PBEsol predicts that CaLa3Y4C16 (I4mm) has an E<sub>form</sub> of -0.1 eV atom⁻¹.
HSE06 predicts that CoNiSi (Pnma) has a DOS within ~0.4 eV of E<sub>F</sub> of 0.533 states/eV per atom.
r2SCAN predicts that the ordered CdSn<sub>0.5</sub>Ge<sub>0.5</sub>As<sub>2</sub>(100) surface (I-42m) (11.8 Å thick layer) has a nearest-neighbor distance averaged over all atoms of 2.538 angstrom, a slab thickness between the outermost nuclei of 11.93 angstrom and a smallest interatomic separation of 2.464 angstrom.
LDA gives a neutral Mn-on-Li antisite (site 1 of 2) in Li2MnZrSe4 (P2/m) (32-atom cell, from the pure elements) (remark: not the ground state; doubtful: it includes the strain energy of another functional's geometry) a defect formation energy of 2.9 eV.